First-principles data

When a sheet of WMo2S4Te2 (Cm) (1 layer) is calculated with HSE06+D3, the theoretical band gap is 2.0 eV.
We ran DD-r2SCANH on YCuSe₂ (P2/m, #10) and found that its theoretical band gap is 1.6 eV.